DFT results

We ran transition-state theory on r²SCAN+rVV10 on the reaction O-H* + Hf(NO3)4 → O-Hf(NO3)3* + HNO3 at a full inhibitor layer of bis(dimethylamino)dimethylsilane (bound by SiMe2(NMe2)2 + H* → SiC4H12N* + C2H7N; 2.1 per nm²) on OH-terminated amorphous SiO2 (4.1 OH nm⁻²) (1.45 nm² cell, gas at 10 Pa) (remark: not checked against measurements; from a constrained structure, not a true saddle; one patch of a glass that a learned potential made; the slab has a lower form; with estimated vibrations) and found that its Arrhenius activation energy of the reaction from the adsorbed state (250 °C) is 0.69 eV, its log10 of the prefactor of the reaction from the adsorbed state in s⁻¹ (250 °C) is 11.5, its log10 of the rate constant of the reaction from the adsorbed state in s⁻¹ (250 °C) is 4.9 and its log10 of the reaction probability per collision (250 °C) is -8.8. We ran transition-state theory on r²SCAN+rVV10 on the reaction O-H* + MoOF4 → O-MoOF3* + HF on β-Si3N4(0001) with 6.0 OH and 6.0 NH per nm² (1.50 nm² cell, gas at 10 Pa) (remark: this method missed its lab check on sticking probabilities; from a constrained structure, not a true saddle; includes a surface proton's move; the slab has a lower form; with estimated vibrations) and found that its Arrhenius activation energy of the reaction from the adsorbed state (250 °C) is 1.16 eV, its log10 of the prefactor of the reaction from the adsorbed state in s⁻¹ (250 °C) is 13.2 and its log10 of the rate constant of the reaction from the adsorbed state in s⁻¹ (250 °C) is 2.0. When the reaction HfCp(NMe2)3 → C11H22HfN3* + H* (by C-H scission; HfCp(NMe2)3 = (cyclopentadienyl)tris(dimethylamido)hafnium) at a full inhibitor layer of methanethiol (bound by MeSH → CH3S* + ½ H2; 8.1 per nm²) on bare tungsten(110) (1.48 nm² cell, gas at 10 Pa) is calculated with transition-state theory on optB88-vdW//r²SCAN+rVV10 (remark: not checked against measurements; with estimated vibrations), the Arrhenius activation energy of the reaction from the adsorbed state (250 °C) is 3.69 eV, the log10 of the rate constant of the reaction from the adsorbed state in s⁻¹ (250 °C) is -27.3 and the log10 of the reaction probability per collision (250 °C) is -38.8.